compound & case & theory & remark & result \\
\hline
clean AlN(101̄0) & ordered monolayer of the thiol C12H26S (R-SH → RS* + H*, R = dodecyl, H* on a surface anion), 3.24 molecules/nm², 1 per cell & rev-vdW-DF2 & - & number of gauche bonds in the tails 0 per cell; mean number of bonds to the surface 2 per molecule; mean bond length from the molecule's S to the surface's Al 2.47 Å \\
bare Cu(100) substrate & ordered monolayer of the thiol C10H5F17S (R-SH → RS* + ½ H2, R = 1H,1H,2H,2H-perfluorodecyl), 2.63 molecules/nm², 1 per cell & rev-vdW-DF2 & without the metal adatoms that real thiolates bind & number of gauche bonds in the tails 1 per cell; mean number of bonds to the surface 4 per molecule; mean bond length from the molecule's S to the surface's Cu 2.30 Å \\
bare Au(111) & ordered monolayer of the thiol C18H38S (R-SH → RS* + ½ H2, R = octadecyl), 5.49 molecules per nm², 2 per cell & rev-vdW-DF2 & without the metal adatoms that real thiolates bind; without the herringbone reconstruction & number of gauche bonds in the tails 0 per cell; mean number of bonds to the surface 2 per molecule; mean bond length from the molecule's S to the surface's Au 2.50 Å \\
clean anatase TiO₂(101) surface & ordered monolayer of the carboxylic acid C19H38O2 (R-COOH → RCOO* + H*, R = octadecyl, H* on a surface anion), 3.45 molecules/nm², 2 per cell & rev-vdW-DF2 & - & number of gauche bonds in the tails 0 per cell; mean number of bonds to the surface 1.5 per molecule; mean bond length from the molecule's O to the surface's Ti 2.03 Å \\
hydroxylated (0001) surface of α-Al₂O₃ with a bridging OH coverage of 15.3 per nm² & ordered monolayer of the aminosilane C14H16F17NSi (O-H* + R-SiMe2(NMe2) → O-SiMe2R* + HNMe2, R = 1H,1H,2H,2H-perfluorodecyl), 2.04 molecules/nm², 2 per cell & rev-vdW-DF2 & - & number of gauche bonds in the tails 0 per cell; mean number of bonds to the surface 1 per molecule; mean bond length from the molecule's Si to the surface's O 1.67 Å \\
bare Mo(110) substrate & ordered monolayer of the phosphonic acid C12H27O3P (R-PO(OH)2 → RPO3H* + ½ H2, R = dodecyl), 4.77 molecules/nm², 1 per cell & rev-vdW-DF2 & - & number of gauche bonds in the tails 0 per cell; mean number of bonds to the surface 3 per molecule; mean bond length from the molecule's O to the surface's Mo 2.27 Å \\
bare Rh(111) substrate & ordered monolayer of the phosphonic acid C12H27O3P (R-PO(OH)2 → RPO3H* + ½ H2, R = dodecyl), 3.22 molecules/nm², 1 per cell & rev-vdW-DF2 & - & number of gauche bonds in the tails 0 per cell; mean number of bonds to the surface 2 per molecule; mean bond length from the molecule's O to the surface's Rh 2.12 Å \\
α-quartz SiO2(0001) with 9.7 geminal silanols per nm² & ordered monolayer of the aminosilane C22H49NSi (O-H* + R-SiMe2(NMe2) → O-SiMe2R* + HNMe2, R = octadecyl), 3.25 molecules per nm², 2 per cell & rev-vdW-DF2 & - & number of gauche bonds in the tails 0 per cell; mean number of bonds to the surface 1 per molecule; mean bond length from the molecule's Si to the surface's O 1.69 Å \\
clean Cu₂O(111) & ordered monolayer of the sulfonic acid C8H18O3S (R-SO3H → RSO3* + H*, R = octyl, H* on a surface anion), 4.84 molecules/nm², 3 per cell & rev-vdW-DF2 & a non-stoichiometric surface may be more stable; not every molecule is bonded to the surface; protons moved, so the layer isn't quite the equation's product; includes a rearrangement of the surface & number of gauche bonds in the tails 0 per cell; mean number of bonds to the surface 1 per molecule; mean bond length from the molecule's O to the surface's Cu 2.05 Å \\
bare Co(0001) & ordered monolayer of the amine C18H39N (R-NH2 → RNH2*, R = octadecyl), 4.76 molecules per nm², 1 per cell & rev-vdW-DF2 & - & number of gauche bonds in the tails 0 per cell; mean number of bonds to the surface 1 per molecule; bond length from the molecule's N to the surface's Co 2.13 Å \\
bare Ru(0001) substrate & ordered monolayer of the thiol C11H25NS (R-SH → RS* + ½ H2, R = 11-aminoundecyl), 3.97 molecules/nm², 1 per cell & rev-vdW-DF2 & - & number of gauche bonds in the tails 0 per cell; mean number of bonds to the surface 3 per molecule; mean bond length from the molecule's S to the surface's Ru 2.32 Å \\
clean TiN(100) & ordered monolayer of the alkyne C6H10 (R-C≡CH → RCC* + ½ H2, R = butyl), 3.74 molecules/nm², 1 per cell & rev-vdW-DF2 & - & number of gauche bonds in the tails 1 per cell; mean number of bonds to the surface 1 per molecule; bond length from the molecule's C to the surface's Ti 2.09 Å \\
bare W(110) substrate & ordered monolayer of the thiol C12H26S (R-SH → RS* + ½ H2, R = dodecyl), 4.72 molecules/nm², 1 per cell & rev-vdW-DF2 & - & number of gauche bonds in the tails 0 per cell; mean number of bonds to the surface 4 per molecule; mean bond length from the molecule's S to the surface's W 2.66 Å \\